Sc5Si3 in P63/mcm, neutral V_Sc (8-fold site), 32-atom supercell by r²SCAN → N(E) within ~0.4 eV of E_F 0.556 states/eV per atom
gallium(III) sulfide, Zn_Ga (6-fold site) in a sheet, 1 out of 16 by r²SCAN → ΔE_sub 1.3 eV
RuCoCu2Al4 in P4mm, Sn_Al (next to 6 Al, 4 Co and 4 Cu), 1 out of 16 by r²SCAN → ΔE_sub 1.7 eV
V3Co2Ga2 in R-3m by r2SCAN+rVV10 → N(E) within ~0.4 eV of E_F 0.630 states/eV per atom, spin polarization near the Fermi level 23.07 %, highest spin moment of any atom 1.152 μB
La2SSe2 in Cmcm by vdW-DF-cx (remark: doubtful: it includes the strain energy of another functional's geometry) → formation energy from the elements -2.2 eV per atom
SrCaAu2Ga2 (11-20) surface in P-3m1, 4.6 Å thick layer by rev-vdW-DF2 (remark: doubtful) → N(E) within ~0.2 eV of E_F 0.675 states/eV per atom
La6PtZn5 (100) surface in Cmmm, 7.8 Å thick layer by HSE06 (remark: doubtful: it includes the strain energy of another functional's geometry) → surface formation energy 0.8 J/m2
TbFe4Al8 in I4/mmm by HLE17 → N(E) within ~0.4 eV of E_F 0.658 states/eV per atom, spin polarization near the Fermi level -54.20 %, highest spin moment of any atom 5.268 μB
MnFe3PtNi3 (010) surface in Imm2, 9.0 Å thick layer by HSE06 → work function φ 4.2 eV
Ti3Ta2NbRu6 in I4/mmm, neutral Ta_Ti (site 1 of 2), 24-atom supercell by HSE03 → N(E) within ~0.4 eV of E_F 0.911 states/eV per atom
kesterite copper zinc germanium sulfide in I-4, P_Zn, 1 out of 5 by r²SCAN → ΔE_sub 3.9 eV
red lead in Pbam by PBEsol → theoretical bandgap energy 0.9 eV [experiment: Pb3O4 (red lead, P42/mbc): band gap 2.14 eV]